r²SCAN+rVV10 predicts that a single Cu adatom on two layers of pseudomorphic Re on Ru(0001) (remark: the added element's arrangement is assumed) has a shortest distance to an Re atom at the most stable adsorption site of 2.54 Å, an adatom z coordinate at its ground-state site, with the clean surface's topmost atom at z = 0 of 2.01 Å, a q_Bader at the most stable adsorption site of 0.01 e, an adatom local spin magnetic moment, magnitude, by Hirshfeld analysis at the energetically most favorable site of 0.00 μ_B and a hcp-hollow energy minus fcc-hollow energy of -0.075 eV.